Computed values

Crystal & Symmetry & Case & Method & Remark & Excess energy with respect to bulk at 0 K [eV atom⁻¹] & Excess energy per unit nominal surface area at 0 K [J m⁻²] \\
\hline
Os2Al3 & I4/mmm & suspended 1.18 nm diameter [110]-oriented nanowire, 35 atoms per unit cell, composition Al21Os14 & PBEsol on rescaled r2SCAN geometries & not checked against measurements; partly reconstructed from the ideal cut & 0.752 & 2.60 \\